First-principles data

compound	symmetry	case	theory	computed band gap [eV]
GeNi2	No. 194	-	HSE06	0.0
Br3HgLi	No. 12	+0.5% biaxial strain in the (001) plane	sX-LDA	2.7
C2Ge2Pb3Sn	No. 25	+0.8% biaxial strain in the (001) plane	HSE06	0.0
Ag2KRbTe2	No. 12	-	PBEsol	0.4